CaAl3Ge (P1), neutral aluminum vacancy defect (site 2 of 3), periodic cell with 25 atoms; GGA-PBEsol; density of states within about 0.4 eV of the Fermi energy 0.417 states/eV per atom
FePtCu2 (I-4m2); r²SCAN; density of states within about 0.4 eV of the Fermi energy 0.559 states/eV per atom; spin polarization near E_F -55.84 %; maximum atom-resolved spin moment 3.343 μ_B
LaRh6Sn4 (P-6m2); r2SCAN+SOC; density of states within about 0.4 eV of the Fermi energy 0.462 states/eV per atom
RuNbO4 (P-421m); r2SCAN+D3(BJ); density of states within about 0.4 eV of the Fermi energy 0.350 states/eV per atom
Pd3In7 (Im-3m), Ga substituting for Pd, 1 in 12; optPBE-vdW; density of states within about 0.4 eV of the Fermi energy 0.255 states/eV per atom
PtSi2 (Pnnm), iridium at the platinum position, 1 out of 8; OFR2; density of states within about 0.4 eV of the Fermi energy 0.337 states/eV per atom
MgLaPt (P31m), neutral magnesium vacancy defect, periodic cell with 27 atoms; HSE12s; density of states within about 0.4 eV of the Fermi energy 0.620 states/eV per atom
MnCr2TaO8 (Cmmm); r²SCAN (remark: not the ground state); density of states within about 0.4 eV of the Fermi energy 0.237 states/eV per atom; spin polarization near E_F 99.98 %; maximum atom-resolved spin moment 2.764 μ_B
HfZrTi6Mn4 (I4/mmm); r²SCAN; density of states within about 0.4 eV of the Fermi energy 1.108 states/eV per atom; isotropic shear modulus μ (Hill approximation) 51.01 GPa; Young's modulus E in the Hill approximation 136.8 GPa; mixing energy relative to ZrTi3Mn2 and HfTi3Mn2 in the P4/mmm structure 0.004 meV atom⁻¹; ν_VRH 0.341; longitudinal acoustic velocity (polycrystalline average) 5.490 km/s
NbMoCr2N2 (P4mm), neutral Nb-on-Cr antisite (site 2 of 2), 24-atom cell; GGA-PBEsol; density of states within about 0.4 eV of the Fermi energy 0.454 states/eV per atom
Sc4IrZn3 (P4/mmm), neutral Ir vacancy, 32-atom cell; vdW-DF-C09; density of states within about 0.4 eV of the Fermi energy 0.688 states/eV per atom
Y4Pd3Cu (Pmm2), lanthanum at the yttrium position (next to 7 Pd), 1 out of 16; r²SCAN; density of states within about 0.4 eV of the Fermi energy 0.649 states/eV per atom